Simulation summary

Compound	System	Method	Remark	Stable charge across the gap of Si0.25Ge0.75 [e]
Ge dangling bond (backed by two Ge and one Si) with N in place of the Ge near the interface of SiO2 on relaxed Si0.25Ge0.75(001)	0.5 Å from interface 2 on the Si0.25Ge0.75 side	DFT (r2SCAN)	one site in one model; shallow levels aren't counted	0.00